Within DFT-HSE06, a Mg-for-In substitution in spinel cadmium indium oxide (25% Mg substitution) is found to have a calculated width of the largest electronic gap close to E$_F$ of 2.264 eV, a calculated electronic gap between occupied and empty levels of 0.000 eV, a net spin magnetic moment per cell of 1 μB and a largest local magnetic moment (spin contribution) of 0.132 μB.